DFT results

With RPBE//r²SCAN+rVV10, we obtain for the etch step (*N)2(*NH)SiF + CHF3(g) → (*N)2SiF2 + *NH(CHF2) (CHF3 breaking the Si-N back bond (to *NH)) on β-Si3N4 (0001) slab with 6.0 surface NH2 and 6.0 surface NH per square nanometer (surface unit cell of 1.50 nm²) (remark: r2SCAN+rVV10 missed its lab check on barriers) an activation barrier (from the adsorbed state) of 5.09 eV, a transition-state energy (relative to the separated reactants) of 5.24 eV, a reverse barrier of 1.21 eV and an overall barrier (largest rise from any state to a later one) of 5.24 eV.
Calculations on the reaction SiH4(g) → SiH3* + H* (dissociative adsorption; SiH3 goes to the In adatom and H to the In rest atom) at an adatom and the nearest rest atom (bare In and bare In) on InN (0001) surface, 2×2, In adatoms, otherwise adsorbate-free (surface cell area 1.30 nm²) with RPBE//r²SCAN+rVV10 (remark: r2SCAN+rVV10 missed its lab check on barriers; other bonds change too) yield an activation barrier (from the adsorbed state) of 0.30 eV, a reverse barrier of 0.48 eV and an overall barrier (largest rise from any state to a later one) of 0.43 eV.
With rev-vdW-DF2//r²SCAN+rVV10, we obtain for the reaction O-H* + butanal → O-(butanal·H)* on hydroxylated monoclinic ZrO2(-111) with 4.5 bridging OH nm⁻² (1.33 nm² surface unit cell) (remark: r2SCAN+rVV10 missed its lab check on barriers; includes a rearrangement of the surface) an activation barrier (from the adsorbed state) of 0.64 eV.
With HSE06-D3(BJ)//r²SCAN+rVV10, we obtain for the reaction SiH3* + H* → SiH2* + H2(g) (elimination from an adsorbed fragment; the group's H leaves with the other site's H, and its Si atom bonds to that site) at two neighbouring top atoms (Si-SiH3 and Si-H) on otherwise H-terminated 4H-SiC(0001) (0.98 nm² surface cell) (remark: not checked against measurements) an activation barrier of 3.02 eV and a reverse barrier (from the adsorbed products) of 1.54 eV.